DFT results

AgLiSO4 (space group P63) / AM05 / calculated smallest direct gap: 2.746 eV
Hf₃ZrSe₇Te, atomically thin sheet, under an in-plane biaxial strain of +1.2% / PBEsol (remark: doubtful: the gap is so narrow that the bands may be crossed or inverted) / calculated smallest direct gap: 0.110 eV